DFT results

At the PBEsol level, the (0001) surface plane of FeCo3Ni3 (space group P6_3/m, #176) (d_slab = 10.0 Å) shows a surface energy per unit area of 2.53 J/m². At the HSEsol level, the (010) surface of Fe2Pd7 (space group Fmmm) (11.3 Å film) (remark: doubtful: it includes the strain energy of another functional's geometry) shows a surface energy per unit area of 1.60 J/m². At the r2SCAN level, the (100) surface plane of Hf2Rh2In (space group P4/mbm, #127) (d_slab = 3.8 Å) shows a surface energy per unit area of 1.87 J/m². At the r2SCAN+D3(BJ)-ATM level, the (11-20) surface plane of YScCu2Ga2 (space group P-3m1, #164) (d_slab = 6.4 Å) (remark: doubtful: it includes the strain energy of another functional's geometry) shows a surface energy per unit area of 1.88 J/m². At the PBEsol level, the (010) surface plane of Ba2In2Bi2P (space group C2/m, #12) (d_slab = 4.3 Å) shows a surface energy per unit area of 0.56 J/m². According to HSE06, the (101) surface plane of MgPd5Ag4 (space group P4/mmm, #123) (d_slab = 6.2 Å) (remark: doubtful: it includes the strain energy of another functional's geometry) has a surface energy per unit area of 1.29 J/m². According to HSE12s, the (100) surface plane of MnNiCu2 (space group I4/mmm, #139) (d_slab = 7.0 Å) (remark: doubtful: it includes the strain energy of another functional's geometry) has a surface energy per unit area of 1.31 J/m². At the r2SCAN level, the (001) surface of TiNb (space group P4/nmm) (12.8 Å film) shows a surface energy per unit area of 1.64 J/m². According to PET-OMAD-S (machine-learned potential), the (001) surface plane of Ti4Nb2Mo (space group P-1, #2) (d_slab = 12.1 Å) has a surface energy per unit area of 2.00 J/m². At the r2SCAN+rVV10 level, the (001) surface of TiPtAu (space group P4/nmm) (8.5 Å film) shows a surface energy per unit area of 2.10 J/m². At the HSE06 level, the (110) surface plane of CaY2Pd (space group P4/mmm, #123) (d_slab = 5.0 Å) (remark: doubtful: it includes the strain energy of another functional's geometry) shows a surface energy per unit area of 0.75 J/m². According to PBEsol, the (100) surface plane of ZrPd2Al5 (space group I4/mmm, #139) (d_slab = 4.1 Å) has a surface energy per unit area of 1.76 J/m².